Calculated properties

We ran AM05 on SrMgO2 [P4/mmm] and found that its θ<sub>D</sub> from elastic constants is 563.5 K.
When ordered HfS<sub>1.75</sub>Se<sub>0.25</sub> [R3m] is calculated with PBE, the θ<sub>D</sub> from elastic constants is 252.3 K.
When ZnCoTe2 [Pmmm] is calculated with MACE-MPA-0 (machine-learned potential), the θ<sub>D</sub> from elastic constants is 234.4 K.
When open-framework Si (Si24) [Cmcm] is calculated with PET-OMat-S (machine-learned potential), the θ<sub>D</sub> from elastic constants is 545.0 K. Experimentally, Si (diamond, Fd-3m) has a Debye temperature of 640 K (300 K).